Formula; System; Theory; Remark; Result
H-covered Si(110) with one H adsorbed on each first-layer Si atom; recoil ejection of SiH from the surface, kick 50° from the outward normal at a random open azimuth to the group SiH as a whole, which has 3 Si-Si bonds to the surface and whose Si lies 1.22 Å below the highest atom, 1.25 nm² cell at 0 K; r2SCAN+rVV10 on r2SCAN geometries; the same calculation in r2SCAN missed its lab check on differences between elements' cohesive energies; frozen-atom removal energy (to take neutral SiH far away with every atom frozen) 7.47 eV
chlorinated monoclinic HfO2(-111), with 2.3 terminal Cl and 6.9 bridging Cl per nm²; recoil ejection of Cl from the surface, kick along the outward normal to the Cl atom, which has 1 Cl-Hf bond to the surface and is outermost, 1.31 nm² cell at 0 K; r2SCAN+rVV10 on r2SCAN geometries; not checked against measurements; frozen-atom removal energy (to take neutral Cl far away with every atom frozen) 5.44 eV